First-principles data

Compound & Symmetry & Case & Method & Result \\
\hline
Hf3Zn2 & I4/mmm & (103) surface & r2SCAN meta-GGA & E_surf 2.1 J/m² \\
orthorhombic Li2PdS2 & Immm, no. 71 & - & r2SCAN meta-GGA & net spin moment 0.0 Bohr magnetons per atom \\
triclinic MgGe(OH)6 & P-1, no. 2 & - & HSE06+D3 & V/N 7 Å³ per atom \\
rhombohedral CoGa2Se3 & R-3m, no. 166 & - & r²SCAN+rVV10 & largest local moment 1.91 μ_B; spontaneous magnetization 0.00 T \\
monoclinic Sc(AsF6)F2 & P21, no. 4 & - & r²SCAN+rVV10 & V/N 15 Å³ per atom \\
trigonal FeScAlCrTe6 & P-31c, no. 163 & - & r²SCAN+rVV10 & ΔHf -0.5 eV atom⁻¹ \\
V3Mn3C4 & C2/m & - & r2SCAN meta-GGA & net spin moment 0.0 Bohr magnetons per atom \\
cubic Mn4B6O12Te & I-43m, no. 217 & - & r²SCAN+U & net spin moment 0.0 Bohr magnetons per atom \\
tetragonal Mn4CN & P4122, no. 91 & - & r²SCAN+rVV10 & ΔHf -0.2 eV atom⁻¹ \\
Ta4Si3 & I-43d & - & r2SCAN meta-GGA & K0 195 GPa \\
Mg2MnSnO6 & R-3 & - & r²SCAN+U+rVV10 & D_calc 5.07 g/cm3; energy above the convex hull of competing phases 39 meV per atom \\
tetragonal Al2VO4 & I-42d, no. 122 & - & HSE06 hybrid DFT & calculated band gap 2.5 eV \\